Simulation summary

Within r²SCAN, Al- and V-codoped o-HfO₂ (Pca2₁), Al at 3.12% and V at 3.12% of the cation sublattice (stress-free, one quasi-random Hf30AlVO64 cell, uniform polarization reversal with oxygen crossing the cation planes, through Pbcm) (remark: the same calculation in r2SCAN+rVV10 missed its lab check; real films switch at far lower fields) is found to have an intrinsic switching field from the maximum slope of the energy path, forward of 16.1 MV/cm and an ideal coercive field from the steepest point of the switching energy profile, backward of 16.9 MV/cm.

wurtzite AlN with Mg on 8.33% of the cation sites and Zr on 8.33% of the cation sites ((0001) film at -1% biaxial strain, one quasi-random Al40Mg4Zr4N48 cell, uniform polarization reversal through the layered hexagonal structure) was studied in LDA (remark: the same calculation in r2SCAN+rVV10 missed its lab check; real films switch at far lower fields), where its intrinsic switching field from the maximum slope of the energy path, forward equals 31.9 MV/cm and its ideal coercive field from the steepest point of the switching energy profile, backward equals 31.2 MV/cm.